Task: estimate the PBEsol result for Zr3Al [#59].
Answer: formation energy -0.27 eV per atom

Task: estimate the HSE06 result for RbCu2VS4 [#40] (under +2.25% shear between [100] and [010]).
Answer: lowest optical phonon at the zone centre (negative if imaginary) 38.76 cm⁻¹

Task: estimate the PBEsol result for Ca2Mg3La [#123].
Answer: lowest optical phonon at the zone centre (negative if imaginary) 78.16 cm⁻¹, resistivity from phonons at 300 K (in the basal plane) 55.26 μΩ cm, resistivity from phonons at 300 K (along c) 93.02 μΩ cm, electron-phonon coupling constant λ 0.822 and electrons' mean free path at 300 K 4.052 nm

Q: What does AM05 give for anatase (TiO2) (under +3% shear between [100] and [001])?
A: The energy relative to the unstrained cell is 1.167 meV/atom and the shear stress is 1.145 GPa.